Calculated properties

Q: What does HSE give for Al on Si's site next to a vacancy of C in 3C-SiC [F-43m] (in its lowest form at each charge) (remark: not checked against measurements)?
A: The hydrostatic strain-induced shift in formation energy for charge state q = 0 at ΔV/V = -1.5% is 22 meV, the hydrostatic strain-induced shift in formation energy for charge state q = 0 at ΔV/V = +1.5% is -33 meV, the E_f(ε) − E_f(0) for charge state q = 0, biaxial strain ε = -2% in the (001) plane, most favorable orientation is -206 meV, the E_f(ε) − E_f(0) for charge state q = 0, biaxial strain ε = +2% in the (001) plane, most favorable orientation is -176 meV, the change in defect formation energy at -1% strain under uniaxial stress along [110] for charge state 0, most favorable orientation is -60 meV and the change in defect formation energy at +1% strain under uniaxial stress along [110] for charge state 0, most favorable orientation is -92 meV.

Q: What does HSE give for an Y atom occupying a Hf lattice site neighboring an Y atom occupying a Hf lattice site in polar orthorhombic HfO₂ [No. 29] (in its lowest form at each charge) (remark: not checked against measurements)?
A: The hydrostatic strain-induced shift in formation energy for charge state q = 0 at ΔV/V = -1.5% is 384 meV, the hydrostatic strain-induced shift in formation energy for charge state q = 0 at ΔV/V = +1.5% is -374 meV, the change in defect formation energy at -2% biaxial strain in the (001) plane for charge state 0 is 635 meV, the change in defect formation energy at +2% biaxial strain in the (001) plane for charge state 0 is -607 meV, the formation energy relative to the unstrained crystal at -1% strain under [100] uniaxial stress, defect charge 0 is 57 meV and the formation energy relative to the unstrained crystal at +1% strain under [100] uniaxial stress, defect charge 0 is -59 meV.